With r2SCAN on r2SCAN+rVV10 geometries, we obtain for a surface Hf atom (bonded to 6 O, and to 2 F of the adsorbate; 1.3 Å below the adsorbate-free surface's top heavy atom) beside the adsorbed product of the step MoF6 → MoF5* + F* on bare m-HfO2(-111) surface (coverage 0.76 per nm²) (remark: the product may have lower forms) a net Bader charge of the hafnium atom in the ground state of 2.68 e and a Q_Bader of Hf (final state, incl. core-hole charge) of 2.84 e. With r2SCAN on r2SCAN+rVV10 geometries, we obtain for a Hf atom (in Cl3Hf; bonded to 3 Cl, and to 3 O of the surface) of the adsorbed product of the step O-H* + HfCl4 → O-HfCl3* + HCl on α-quartz SiO2(10-10) with 7.6 vicinal silanols per nm² (coverage 0.76 per nm²) (remark: the product may have lower forms) a net Bader charge of the hafnium atom in the ground state of 2.52 e, a Q_Bader of Hf (final state, incl. core-hole charge) of 2.57 e and an increase in the adsorbate's Bader electron population with the core hole (an overestimate of the charge transfer) of 0.33.